1. IrPtZn2 [P4/mmm]: r²SCAN lightness in the CIE L*a*b* color space 80, a* 0.00, CIE 1976 b* coordinate 4, chroma in the CIE L*a*b* colour space 4
2. C1 Co1 Th2 [Cmcm]: r²SCAN lightness in the CIE L*a*b* color space 80, a* 1, CIE 1976 b* coordinate 2, chroma in the CIE L*a*b* colour space 2